Simulation summary

C2/c clinoferrosilite (FeSiO3), ↑↓↑↓ spin stacking of (001) planes
functional: GGA-PBEsol
net spin moment: 0.00 μB/atom

face-centered cubic Co, FM state
functional: GGA-PBE
net spin moment: 1.63 μB/atom
experimental value: Co (close-packed cubic, Fm-3m): saturation moment per atom = 1.7 μB

Zr2VN3 (space group P-3m1), on the lattice of Zr2NbN3
functional: GGA-PBE
net spin moment: 0.16 μB/atom

FeAgGa2 (space group Amm2)
functional: LDA
net spin moment: 0.55 μB/atom

Cu2SnGeO6 (space group R3)
functional: r²SCAN0
net spin moment: 0.20 μB/atom

Fe2CoNiB4 (space group Pm)
functional: LDA
net spin moment: 0.11 μB/atom

VMoSe2Te2 (space group P3m1), constrained to the WMoSe2Te2 lattice
functional: rev-vdW-DF2
net spin moment: 0.14 μB/atom

MnCoPd3Ni3 (space group P-4m2)
functional: MS2
net spin moment: 1.14 μB/atom

LiVP2O7 (space group P21)
functional: r²SCAN
net spin moment: 0.18 μB/atom

VCo2Sn (space group Fm-3m)
functional: LDA
net spin moment: 0.64 μB/atom
experimental value: saturation moment per atom = 0.302 μB (L2_1 Heusler)

Li2WCo3O8 (space group Cc)
functional: r²SCAN
net spin moment: 0.00 μB/atom

MnRuAs (space group P-62m), at 6 GPa
functional: LDA
net spin moment: 1.22 μB/atom
experimental value: MnRuAs (Fe2P type, P-62m) at ambient pressure: saturation moment per atom = 1.3 μB

CrPb (space group P63/mmc)
functional: r²SCAN
remark: not the ground state
net spin moment: 1.83 μB/atom

CuMnO2 (space group C2/m), +0.75% uniaxial strain along [010]
functional: GGA-PBE
remark: doubtful: the smearing may have much effect on the result
net spin moment: 1.00 μB/atom

CsCl-type FeRh, -1.5% biaxial strain parallel to (001)
functional: GGA-PBE
net spin moment: 2.10 μB/atom
experimental value: unstrained FeRh (CsCl-type, Pm-3m): saturation moment per atom = 1.85 μB (polycrystal, 52.0 at.% Rh; high-temperature ferromagnetic phase, extrapolated to 0 K, magnetization)

Ag2CoP2O7 (space group C2/c)
functional: PBE+U
net spin moment: 0.00 μB/atom

NaCoF4 (space group Cmmm), -1.5% biaxial strain parallel to (001)
functional: HSEsol
net spin moment: 0.67 μB/atom

MnCoSn2 (space group P2/m)
functional: GGA-PBEsol
net spin moment: 0.68 μB/atom

NiP (space group P63/mmc), constrained to the NiAs lattice
functional: GGA-PBE
net spin moment: 0.00 μB/atom

CoNiAl2 (space group P2/m)
functional: GGA-PBE
net spin moment: 0.03 μB/atom

VCl3, two-dimensional structure, -1.2% equibiaxial in-plane strain
functional: LDA
net spin moment: 0.50 μB/atom

Sr2ZrRuO6 (space group C2/m), -2.4% [001] uniaxial strain, lateral dimensions fixed
functional: WC
net spin moment: 0.20 μB/atom

Heusler FeCo2Ge
functional: GGA-PBE
net spin moment: 1.36 μB/atom
experimental value: saturation moment per atom = 1.39 μB (at 4.2 or 5 K)

CaFeOS (space group Cmc21), biaxially strained by -1.5% in the (001) plane, cell otherwise fixed
functional: GGA-PBE
net spin moment: 0.00 μB/atom